Relaxed structures from a DFT study of O on S's site at the S core of the 30° Shockley partial in ZnS (F-43m)

They can include metastable forms and reference structures, such as a clean host or a free molecule. Learned potentials proposed many of the starting structures, and made any amorphous part.

The defect in the dipole's cell (OS287Zn288, charge +2), relaxed in r2SCAN:
576
Lattice="20.4859 -18.6917 0.9476 19.2474 18.6917 -1.1336 0 0 15.2456" pbc="T T T"
Zn 12.667 9.674 -0.452
Zn 25.901 9.771 -0.528
S 12.689 12.029 -0.456
S 25.903 12.088 -0.492
S 14.906 5.797 -0.392
S 21.556 5.833 -0.361
Zn 17.111 6.581 -0.355
Zn 23.736 6.639 -0.422
S 17.095 8.916 -0.393
S 23.716 8.961 -0.442
Zn 19.297 9.703 -0.39
S 19.306 12.037 -0.374
Zn 14.907 12.796 -0.386
Zn 21.505 12.832 -0.403
Zn 21.622 3.509 -0.274
S 21.533 15.161 -0.342
Zn 17.176 15.935 -0.301
S 17.471 -0.404 -0.052
S 24.024 -0.405 -0.074
Zn 19.642 0.389 -0.078
Zn 26.154 0.44 -0.105
Zn 17.603 -2.734 0.092
Zn 24.204 -2.744 0.116
S 15.428 -3.536 0.172
S 28.751 -3.449 0.222
Zn 11.069 -2.878 0.242
Zn 28.737 -5.835 0.314
S 13.28 -6.671 0.374
Zn 30.991 -2.776 0.543
Zn 8.848 -5.812 0.555
S 8.865 -3.489 0.63
S 35.44 -3.548 0.628
Zn 4.479 -2.72 0.745
S 31.183 -0.398 0.812
S 37.781 -0.414 0.76
Zn 35.612 0.385 0.805
S 4.577 -0.4 0.886
Zn 2.423 0.402 0.932
S 35.752 2.716 0.985
Zn 8.609 0.323 1.128
Zn 4.864 3.462 1.15
Zn 31.471 3.608 1.116
S 9.315 2.535 1.245
S 31.446 5.905 1.184
Zn 29.256 0.629 1.32
Zn 7.128 6.559 1.291
S 29.256 2.875 1.351
S 11.551 5.707 1.421
Zn 27.022 6.696 1.355
S 27.014 9.003 1.365
Zn 24.804 12.881 1.422
Zn 11.586 3.327 1.489
S 24.855 5.861 1.48
Zn 13.757 6.532 1.505
Zn 20.435 6.607 1.543
S 13.769 8.886 1.459
S 20.413 8.936 1.512
Zn 15.978 9.675 1.51
Zn 22.606 9.737 1.469
S 16.001 12.02 1.52
S 22.612 12.063 1.491
Zn 18.21 12.81 1.535
S 16.117 2.703 1.613
S 22.738 2.717 1.641
Zn 18.312 3.487 1.639
Zn 24.89 3.546 1.559
S 18.241 5.817 1.554
S 18.255 15.149 1.599
Zn 20.464 15.95 1.577
S 20.739 -0.403 1.842
S 27.325 -0.385 1.83
Zn 16.311 0.38 1.818
Zn 22.905 0.395 1.82
S 14.13 -0.417 1.856
S 23.105 -15.958 2.039
S 18.699 -3.51 2.01
S 25.358 -3.494 2.041
Zn 14.286 -2.745 2.048
Zn 20.886 -2.735 1.989
Zn 18.715 -15.176 2.062
S 25.392 -12.878 2.144
S 18.766 -12.844 2.131
Zn 20.975 -12.06 2.107
S 20.989 -9.722 2.123
Zn 23.197 -8.954 2.132
S 23.188 -6.609 2.093
Zn 18.758 -5.842 2.091
Zn 25.393 -5.85 2.133
Zn 27.567 -2.755 2.09
Zn 14.413 -12.043 2.217
S 27.629 -9.77 2.208
Zn 16.593 -8.946 2.17
S 16.564 -6.621 2.153
S 29.85 -6.623 2.235
S 12.118 -3.538 2.195
S 14.395 -9.73 2.261
Zn 29.836 -8.992 2.291
Zn 12.15 -5.854 2.259
Zn 9.965 -8.915 2.389
S 9.948 -6.599 2.437
Zn 32.074 -5.887 2.392
O 7.584 -0.593 2.402
S 32.113 -3.524 2.45
Zn 34.354 -2.771 2.537
Zn 7.725 -2.495 2.516
S 5.578 -3.495 2.622
S 34.491 -0.422 2.7
Zn 32.36 0.432 2.74
Zn 38.884 0.39 2.678
S 1.322 -0.404 2.822
Zn 5.899 0.24 2.773
Zn 34.703 3.528 2.903
S 6.013 2.621 3.02
S 32.487 2.744 3.005
Zn 30.347 6.694 3.102
Zn 8.247 3.359 3.178
S 8.246 5.737 3.192
S 28.143 5.935 3.249
Zn 28.119 3.646 3.268
Zn 10.451 6.538 3.308
S 10.458 8.902 3.258
Zn 25.899 9.772 3.279
S 25.89 12.087 3.315
S 12.764 2.663 3.432
S 14.91 5.798 3.418
Zn 23.734 6.638 3.389
S 17.099 8.918 3.417
S 23.715 8.959 3.368
Zn 12.668 9.678 3.356
Zn 19.301 9.706 3.418
S 12.691 12.032 3.354
S 19.312 12.04 3.435
Zn 14.909 12.799 3.426
Zn 21.513 12.836 3.403
S 10.742 -0.474 3.539
S 26.009 2.748 3.47
Zn 14.963 3.459 3.501
Zn 21.616 3.505 3.537
S 21.555 5.831 3.451
Zn 17.114 6.581 3.452
S 21.547 15.167 3.472
Zn 17.18 15.936 3.513
S 19.438 2.711 3.558
S 17.422 -0.401 3.735
S 24.024 -0.404 3.743
Zn 12.879 0.319 3.717
Zn 19.601 0.385 3.723
Zn 26.154 0.442 3.709
Zn 22.007 -15.176 3.942
S 22.01 -3.507 3.908
Zn 17.565 -2.729 3.898
Zn 24.205 -2.744 3.929
S 19.793 -15.968 3.96
S 22.07 -12.839 4.008
Zn 17.687 -12.055 4.045
Zn 24.285 -12.071 4.031
S 24.31 -9.726 4.039
Zn 19.889 -8.949 4.031
S 19.866 -6.613 4.001
S 26.53 -6.605 4.047
Zn 22.067 -5.847 3.993
S 15.381 -3.507 3.969
S 28.753 -3.449 4.032
S 15.48 -12.841 4.115
S 17.686 -9.725 4.072
Zn 26.523 -8.964 4.095
Zn 15.444 -5.833 4.051
Zn 28.74 -5.835 4.123
Zn 10.967 -2.687 4.089
Zn 13.282 -8.933 4.163
S 13.253 -6.616 4.162
S 11.076 -9.688 4.279
Zn 8.819 -5.772 4.332
S 8.777 -3.454 4.376
S 35.443 -3.546 4.44
Zn 30.992 -2.776 4.353
Zn 4.5 -2.728 4.545
S 4.644 -0.398 4.65
S 31.183 -0.397 4.622
S 37.785 -0.415 4.578
Zn 35.616 0.383 4.618
Zn 2.467 0.398 4.705
S 35.756 2.713 4.796
Zn 4.87 3.479 4.883
Zn 31.472 3.616 4.926
S 31.446 5.915 4.993
Zn 29.258 0.635 5.13
S 9.415 2.665 5.134
Zn 7.128 6.584 5.062
S 29.258 2.881 5.16
S 11.586 5.802 5.24
Zn 27.02 6.697 5.165
S 27.01 9.004 5.175
Zn 24.797 12.857 5.234
Zn 11.617 3.456 5.297
S 24.853 5.86 5.292
Zn 13.794 6.575 5.313
S 13.786 8.92 5.271
S 20.412 8.935 5.323
Zn 15.995 9.694 5.319
Zn 22.604 9.732 5.279
S 16.013 12.036 5.331
S 22.605 12.058 5.304
Zn 18.222 12.821 5.346
Zn 9.714 0.315 5.401
S 16.115 2.709 5.427
Zn 18.308 3.488 5.45
Zn 24.885 3.544 5.37
S 18.241 5.819 5.365
Zn 20.435 6.606 5.354
S 18.27 15.159 5.411
Zn 20.481 15.963 5.389
S 22.732 2.715 5.452
S 14.096 -0.397 5.637
S 20.712 -0.403 5.645
S 27.329 -0.384 5.64
Zn 16.275 0.381 5.608
Zn 22.884 0.391 5.628
S 23.118 -15.96 5.833
S 18.676 -3.504 5.815
Zn 20.869 -2.735 5.797
Zn 18.719 -15.179 5.874
S 25.394 -12.863 5.925
S 18.772 -12.847 5.941
Zn 20.979 -12.062 5.917
S 20.996 -9.725 5.933
Zn 23.202 -8.956 5.941
S 23.194 -6.611 5.903
Zn 18.748 -5.837 5.901
Zn 25.398 -5.849 5.941
S 25.363 -3.494 5.851
Zn 27.571 -2.753 5.9
Zn 14.243 -2.716 5.854
Zn 14.409 -12.018 6.026
S 27.631 -9.751 6.006
Zn 16.586 -8.933 5.978
S 16.549 -6.605 5.958
S 29.853 -6.618 6.045
S 12.072 -3.515 5.989
S 14.382 -9.699 6.065
Zn 29.842 -8.986 6.098
Zn 12.129 -5.828 6.059
Zn 9.958 -8.903 6.188
S 9.929 -6.586 6.219
Zn 32.077 -5.883 6.203
S 32.114 -3.521 6.262
Zn 34.355 -2.769 6.348
Zn 7.75 -2.701 6.344
S 5.566 -3.515 6.445
S 34.489 -0.42 6.511
Zn 32.359 0.434 6.55
Zn 38.914 0.388 6.483
S 1.367 -0.391 6.622
S 7.813 -0.386 6.561
Zn 5.682 0.443 6.564
Zn 34.703 3.529 6.709
S 32.487 2.746 6.813
S 5.956 2.759 6.824
Zn 8.207 3.495 6.94
Zn 30.347 6.702 6.911
S 8.231 5.836 6.993
Zn 28.12 3.648 7.078
S 28.143 5.938 7.059
Zn 10.456 6.57 7.129
S 10.463 8.928 7.076
Zn 25.897 9.762 7.093
S 25.892 12.078 7.13
S 12.789 2.71 7.244
S 14.922 5.82 7.234
Zn 23.731 6.634 7.2
S 17.105 8.928 7.229
S 23.712 8.956 7.181
Zn 12.676 9.69 7.17
Zn 19.307 9.713 7.231
S 12.696 12.043 7.167
S 19.317 12.047 7.249
Zn 14.915 12.805 7.237
Zn 21.517 12.844 7.217
S 26.009 2.748 7.279
Zn 14.988 3.488 7.316
Zn 21.609 3.501 7.35
S 21.551 5.828 7.263
Zn 17.126 6.593 7.266
S 21.56 15.177 7.287
Zn 17.184 15.94 7.322
S 19.429 2.707 7.371
S 10.901 -0.419 7.504
S 17.384 -0.398 7.545
S 24.024 -0.406 7.543
Zn 19.574 0.379 7.531
Zn 26.154 0.442 7.514
Zn 13.028 0.399 7.555
Zn 22.02 -15.179 7.741
S 22.01 -3.509 7.708
Zn 17.545 -2.726 7.705
Zn 24.205 -2.745 7.736
S 19.804 -15.968 7.768
S 22.078 -12.841 7.816
Zn 24.294 -12.075 7.83
S 24.315 -9.727 7.848
Zn 19.892 -8.951 7.837
S 19.869 -6.616 7.802
Zn 22.069 -5.849 7.8
S 15.35 -3.494 7.775
S 28.754 -3.446 7.844
S 15.482 -12.84 7.914
Zn 17.689 -12.056 7.851
S 17.689 -9.727 7.871
Zn 26.525 -8.959 7.901
S 26.531 -6.6 7.858
Zn 15.43 -5.824 7.858
Zn 28.742 -5.832 7.933
Zn 10.976 -2.698 7.893
Zn 13.273 -8.907 7.974
S 13.228 -6.58 7.976
S 11.071 -9.678 8.083
Zn 8.84 -5.84 8.155
S 8.826 -3.523 8.228
Zn 30.993 -2.773 8.164
S 35.447 -3.541 8.251
Zn 4.513 -2.708 8.363
S 31.183 -0.395 8.432
S 37.791 -0.41 8.378
Zn 35.62 0.386 8.424
S 4.645 -0.372 8.499
Zn 2.458 0.404 8.549
Zn 8.978 0.4 8.505
S 35.757 2.717 8.603
Zn 4.837 3.521 8.723
Zn 31.471 3.613 8.735
S 31.444 5.912 8.8
Zn 29.255 0.633 8.939
S 9.309 2.704 8.87
Zn 7.116 6.618 8.885
S 29.256 2.879 8.97
Zn 27.021 6.693 8.977
S 27.014 9.001 8.988
Zn 24.803 12.861 9.047
Zn 11.561 3.398 9.082
S 11.565 5.762 9.055
S 24.854 5.859 9.102
Zn 13.774 6.556 9.126
S 13.779 8.906 9.084
S 20.411 8.935 9.136
Zn 15.988 9.686 9.132
Zn 22.604 9.734 9.091
S 16.009 12.03 9.143
S 22.61 12.063 9.117
S 16.108 2.7 9.247
Zn 24.887 3.543 9.18
S 18.239 5.814 9.18
Zn 20.433 6.605 9.167
Zn 18.217 12.817 9.158
S 18.264 15.156 9.222
Zn 20.472 15.958 9.199
S 22.735 2.714 9.261
Zn 18.306 3.483 9.268
S 20.729 -0.408 9.434
S 27.325 -0.384 9.449
Zn 16.272 0.373 9.449
Zn 22.897 0.39 9.43
S 14.066 -0.401 9.535
S 18.686 -3.513 9.604
Zn 20.876 -2.739 9.598
S 23.104 -15.951 9.653
Zn 18.722 -15.178 9.679
S 18.773 -12.845 9.749
Zn 20.983 -12.062 9.724
S 20.996 -9.725 9.742
S 16.557 -6.62 9.746
S 23.193 -6.611 9.713
Zn 18.753 -5.845 9.702
S 25.361 -3.495 9.661
Zn 27.569 -2.753 9.711
Zn 14.255 -2.728 9.688
S 25.385 -12.832 9.751
Zn 14.411 -12.034 9.826
S 27.627 -9.725 9.824
Zn 23.204 -8.956 9.75
Zn 16.592 -8.946 9.778
Zn 25.398 -5.85 9.754
S 14.389 -9.719 9.85
Zn 29.842 -8.972 9.914
S 29.854 -6.606 9.86
Zn 12.123 -5.794 9.891
S 12.044 -3.442 9.871
Zn 9.968 -8.921 10.009
Zn 32.079 -5.878 10.015
S 9.943 -6.603 10.054
S 32.115 -3.516 10.073
Zn 34.356 -2.766 10.159
Zn 7.793 -2.739 10.174
S 5.591 -3.501 10.258
S 34.492 -0.417 10.319
Zn 38.893 0.392 10.296
S 1.338 -0.395 10.436
S 7.964 -0.402 10.421
Zn 5.757 0.409 10.412
Zn 32.36 0.434 10.36
Zn 34.704 3.528 10.519
S 5.944 2.738 10.636
S 32.487 2.746 10.623
Zn 8.171 3.502 10.743
Zn 30.346 6.684 10.724
S 8.221 5.838 10.804
Zn 28.119 3.642 10.889
S 28.14 5.93 10.872
Zn 10.448 6.564 10.938
S 10.46 8.922 10.886
Zn 25.895 9.754 10.903
S 25.886 12.07 10.944
S 14.898 5.784 11.045
Zn 23.733 6.633 11.011
S 17.095 8.913 11.04
S 23.71 8.954 10.991
Zn 12.672 9.686 10.981
Zn 19.297 9.704 11.042
S 12.693 12.039 10.978
Zn 14.911 12.802 11.048
Zn 21.511 12.837 11.03
S 12.725 2.624 11.061
S 26.008 2.745 11.09
Zn 14.949 3.448 11.127
S 21.553 5.83 11.074
Zn 17.106 6.574 11.077
S 19.311 12.039 11.06
S 21.551 15.17 11.095
Zn 17.178 15.939 11.133
S 19.443 2.709 11.181
Zn 21.621 3.505 11.159
S 17.462 -0.411 11.326
Zn 19.634 0.384 11.327
Zn 26.152 0.439 11.326
S 24.021 -0.407 11.355
S 22.007 -3.509 11.519
Zn 17.585 -2.74 11.506
Zn 24.203 -2.746 11.547
Zn 13.114 0.376 11.525
S 19.793 -15.965 11.583
Zn 22.006 -15.172 11.562
S 22.072 -12.836 11.632
Zn 19.89 -8.952 11.648
S 19.865 -6.615 11.613
Zn 22.067 -5.85 11.612
S 15.405 -3.538 11.557
S 15.48 -12.84 11.724
Zn 17.689 -12.057 11.661
Zn 24.285 -12.06 11.658
S 17.686 -9.727 11.682
S 24.311 -9.717 11.667
Zn 26.523 -8.956 11.727
S 13.261 -6.649 11.744
S 26.53 -6.597 11.675
Zn 15.454 -5.866 11.659
Zn 28.74 -5.83 11.749
S 28.753 -3.445 11.656
Zn 13.286 -8.965 11.763
S 11.074 -9.699 11.901
Zn 11.027 -2.909 11.897
Zn 8.837 -5.873 11.987
Zn 30.993 -2.773 11.977
S 8.824 -3.551 12.08
S 35.442 -3.543 12.062
Zn 4.503 -2.72 12.177
S 31.184 -0.396 12.243
S 37.783 -0.411 12.192
Zn 35.613 0.387 12.238
S 4.616 -0.385 12.287
Zn 2.435 0.404 12.35
Zn 8.883 0.428 12.407
S 35.754 2.717 12.417
Zn 4.83 3.512 12.545
Zn 31.471 3.608 12.547
S 11.017 -0.59 12.616
S 31.445 5.906 12.615
S 9.296 2.705 12.662
Zn 7.119 6.591 12.718
Zn 29.255 0.63 12.751
S 29.256 2.876 12.782
Zn 27.018 6.685 12.79
S 27.006 8.992 12.801
Zn 11.562 3.396 12.92
S 11.559 5.753 12.861
S 24.851 5.856 12.914
Zn 13.768 6.55 12.938
S 13.774 8.899 12.893
S 20.408 8.935 12.947
Zn 15.983 9.681 12.943
Zn 22.602 9.729 12.904
S 22.602 12.055 12.929
Zn 24.794 12.849 12.864
S 16.127 2.704 13.048
Zn 24.889 3.541 12.993
S 18.24 5.821 12.99
Zn 20.435 6.607 12.978
S 16.004 12.025 12.954
Zn 18.213 12.814 12.969
S 18.258 15.153 13.031
Zn 20.465 15.959 13.009
S 22.737 2.714 13.074
Zn 18.321 3.496 13.072
Zn 16.457 0.398 13.247
Zn 22.9 0.391 13.247
S 14.33 -0.468 13.3
S 20.731 -0.403 13.26
S 27.324 -0.385 13.262
S 18.692 -3.511 13.426
Zn 20.883 -2.735 13.414
S 23.095 -15.954 13.466
Zn 18.718 -15.176 13.497
Zn 20.979 -12.061 13.542
S 23.189 -6.611 13.528
Zn 18.754 -5.844 13.517
S 25.358 -3.494 13.474
Zn 14.357 -2.801 13.492
Zn 27.567 -2.754 13.524
S 18.769 -12.844 13.563
S 25.383 -12.842 13.567
Zn 14.411 -12.038 13.641
S 20.992 -9.723 13.557
S 27.627 -9.746 13.644
Zn 23.201 -8.957 13.572
Zn 16.589 -8.95 13.595
S 16.558 -6.623 13.57
Zn 25.394 -5.85 13.57
S 14.386 -9.722 13.672
Zn 29.839 -8.984 13.729
S 29.851 -6.616 13.672
Zn 12.179 -6.01 13.7
S 12.229 -3.712 13.667
Zn 9.959 -8.946 13.828
Zn 32.075 -5.884 13.828
S 9.947 -6.632 13.878
S 32.112 -3.521 13.885
Zn 34.353 -2.77 13.971
Zn 7.747 -2.733 14.014
S 5.561 -3.522 14.07
S 34.489 -0.42 14.133
Zn 38.891 0.39 14.108
S 1.335 -0.395 14.249
Zn 5.635 0.392 14.241
Zn 32.358 0.431 14.173
S 7.796 -0.408 14.253
Zn 34.702 3.527 14.333
S 32.485 2.743 14.437
S 5.927 2.72 14.452
Zn 30.347 6.681 14.539
Zn 8.176 3.423 14.593
S 8.226 5.776 14.63
S 11.096 -0.593 14.729
Zn 28.12 3.641 14.702
S 28.141 5.929 14.684
S 10.456 8.9 14.698
S 12.773 2.643 14.847
Zn 10.444 6.538 14.756
S 26.009 2.746 14.904
Zn 14.974 3.466 14.935
S 19.445 2.713 14.992
Zn 13.192 0.351 15.134
S 22.008 -3.506 15.335
S 19.794 -15.966 15.397
Zn 22.011 -15.176 15.384
S 22.072 -12.839 15.446
S 19.864 -6.613 15.429
Zn 22.065 -5.846 15.425
S 15.478 -12.842 15.541
Zn 17.685 -12.056 15.476
Zn 24.291 -12.082 15.484
S 17.683 -9.727 15.5
S 24.31 -9.733 15.482
Zn 26.522 -8.969 15.543
Zn 19.886 -8.949 15.462
S 26.528 -6.608 15.488
Zn 15.462 -5.863 15.489
Zn 13.294 -8.981 15.607
S 11.077 -9.703 15.719
